Calculated properties

Q: What does r²SCAN+rVV10 give for Y4AsTeSe2 (space group P2/m)?
A: The calculated energy band gap is 0.0 eV.

Q: What does r2SCAN meta-GGA give for Sr10Si10O (space group Immm)?
A: The E_f is -0.8 eV per atom.

Task: estimate the r²SCAN+rVV10 result for barium sulfide (Ba2S3) (space group No. 8).
Answer: Bader volume averaged over Ba sites 27.6 Å³ and Bader volume averaged over S sites 32.8 Å³

Task: estimate the r²SCAN+rVV10 result for sodium gold indium iodide (Na2AuInI6) (space group No. 146).
Answer: Au 5d electron count per atom (filled states) 9.8, occupied Au 5d band centre relative to the VBM -2.36 eV, In 5s electron count per atom (filled states) 1.1, occupied In 5s band centre relative to the VBM -5.76 eV, In 5p electron count per atom (filled states) 1.7 and I 5p electron count per atom (filled states) 5.4

Q: What does r²SCAN+rVV10 give for barium gallium aluminum sulfide (BaGaAlS4) (space group No. 125)?
A: The Pugh's ratio B/G is 1.77, the longitudinal sound velocity is 4.41 km s⁻¹, the v_t is 2.50 km s⁻¹, the mean sound speed is 2.78 km s⁻¹, the Debye temperature is 282 K and the κ_min is 0.61 W m⁻¹ K⁻¹.

Task: estimate the r2SCAN meta-GGA result for Ca2NiPd3 intermetallic (space group No. 166).
Answer: unscreened plasma frequency 3.55 eV, r.m.s. Fermi speed 3.75 ×10⁵ m/s, ρ·λ 16.2 ×10⁻¹⁶ Ω m², minimum unscreened plasma frequency 3.43 eV, plasma frequency along the direction where it is highest 3.78 eV and resistivity–mean free path product along the best axis 14.1 ×10⁻¹⁶ Ω m²

Q: What does r2SCAN meta-GGA give for Sr3Ca2Al5Sn intermetallic (space group No. 187)?
A: The principal EFG component V_zz at the Ca site is 0.04 ×10²¹ V/m², the asymmetry parameter η of the Ca EFG tensor is 0.00, the Ca quadrupolar coupling constant C_Q (absolute value) is 0.043 MHz, the highest zero-field quadrupole resonance frequency of the Ca nuclei is 0.009 MHz, the principal EFG component V_zz at the Sn site is 1.60 ×10²¹ V/m² and the asymmetry parameter η of the Sn EFG tensor is 0.00.

Q: What does r2SCAN meta-GGA give for Mg3InGa7 intermetallic (space group No. 63)?
A: The Ga 4p electron count per atom (filled states) is 2.3 and the occupied Ga 4p band center relative to the Fermi level is -3.55 eV.